{"compound": "AuSb₃Sn₄", "space_group": "No. 31", "method": "r²SCAN", "lattice constant a [Å]": 9.225, "lattice constant b [Å]": 7.993, "lattice constant c [Å]": 7.598, "density [g/cm³]": 6.148, "mean distance to the nearest neighbour [Å]": 2.732, "shortest distance between two atoms [Å]": 2.634}
{"compound": "TiTaNb2N4", "space_group": "P4mm", "system": "(110) surface, 6.5 Å film", "method": "r2SCAN+D3(BJ)-ATM", "density of states within about 0.2 eV of the Fermi level [states/eV per atom]": 0.351}
{"compound": "Pt₁₂W", "space_group": "No. 204", "system": "neutral interstitial carbon, 26-atom cell", "method": "HSE", "density of states within about 0.4 eV of the Fermi level [states/eV per atom]": 0.684}
{"compound": "La3InO6", "space_group": "Cmc21", "system": "S substituting for O (site 4 of 4), 1 in 24", "method": "r²SCAN", "substitution energy [eV]": 2.44}
{"compound": "Pd2Ag7", "space_group": "P-31m", "system": "(10-10) surface, 12.8 Å film", "method": "r2SCAN+SOC", "work function [eV]": 4.37}
{"compound": "O₁₀Pb₄STe", "space_group": "No. 8", "method": "MACE-MPA-0 (machine-learned potential)", "formation energy [eV/atom]": -1.38}
{"compound": "Sc5PdGa4", "space_group": "P4/mmm", "system": "(101) surface, 13.0 Å film", "method": "r2SCAN+SOC", "work function [eV]": 3.65}
{"compound": "ordered BaMg₀.₂₅Cd₀.₇₅", "space_group": "No. 229", "method": "PET-OMat-S (machine-learned potential)", "formation energy [eV/atom]": -0.26}
{"compound": "Ta₂Si (ditantalum silicide)", "space_group": "No. 140", "system": "lutetium dopant on a tantalum site, 1 in 16", "method": "SOGGA11", "density of states within about 0.4 eV of the Fermi level [states/eV per atom]": 0.602}
{"compound": "Co5PdNi6", "space_group": "Cmmm", "method": "PET-OMat-S (machine-learned potential)", "bulk modulus [GPa]": 188}
{"compound": "FeNi₆Pd", "space_group": "No. 187", "system": "neutral nickel vacancy (site 1 of 2), 24-atom cell", "method": "HSE", "remark": "doubtful: the cells may be in different spin or electronic states, so their differences needn't come from the stated change", "density of states within about 0.4 eV of the Fermi level [states/eV per atom]": 0.270, "spin polarisation near the Fermi level [%]": -28.15, "net spin moment of the cell [μB]": 25.35}
{"compound": "NbNiSi₂Ta", "space_group": "No. 8", "method": "r2SCAN+rVV10", "volume [Å³/atom]": 13.9}
{"compound": "ordered CdSnP₀.₅As₁.₅", "space_group": "No. 5", "system": "zinc dopant on a cadmium site, 1 in 8", "method": "HSE", "calculated widest gap near the Fermi level [eV]": 0.519, "calculated gap between filled and empty levels [eV]": 0.519}
{"compound": "Fe₂Si₄Zr₃", "space_group": "No. 12", "system": "(010) surface, 3.9 Å film", "method": "GGA-PBEsol", "surface energy [J/m2]": 2.28}
{"compound": "AlHf₂MgNi₄", "space_group": "No. 164", "system": "(10-10) surface, 10.7 Å film", "method": "GGA-PBEsol", "calculated band gap [eV]": 0.00}
{"compound": "angelellite (As₂Fe₄O₁₁)", "space_group": "No. 2", "method": "r²SCAN", "remark": "not the ground state", "net magnetic moment [μB/atom]": 1.18}